indium aluminum nitride (InAlN2) (P3m1), -0.5% biaxial strain parallel to (11-20) | TPSS | calculated smallest valence-to-conduction band gap at the same k-point 0.917 eV [measured: Al0.5In0.5N (alloy, wurtzite, P63mc): optical gap = 2.56 eV (film, sputtered on sapphire, degenerate n-type 10^20-10^21 cm-3, Burstein-Moss shifted)]
RuAsO4 (I41md) | MS-B86bl | E_form -0.90 eV/atom
Zr-Cu-Ga compound ZrCuGa (F-43m) | HSE06 (remark: doubtful: it includes the strain energy of another functional's geometry) | E_form -0.41 eV/atom
indium aluminum selenide (InAlSe2) (R3m) | TASK (remark: doubtful: the gap is so narrow that the bands may be inverted) | orientationally averaged effective hole mass (harmonic average) 0.252 m_e